DFT results

Calculations on the adsorbed product of the step O-H* + SiPh(OMe)3 → O-Si(OMe)3* + C6H6 on amorphous SiO2 bearing 4.1 OH groups per square nanometer (adsorbed at an areal density of 0.69/nm²) with r2SCAN on r2SCAN+rVV10 geometries (remark: one small patch, and a learned potential made the glass; the surface is metastable, as it has a lower form; the product may have lower forms) yield a ΔE_vac relative to the adsorbate-free surface of -0.22 eV.